| Formula | Space group | System | Functional | Volume [Å³/atom] |
|---|---|---|---|---|
| MgCoPtIn | #123 | (2+2) SL | MACE-MPA-0 (machine-learned potential) | 15.8 |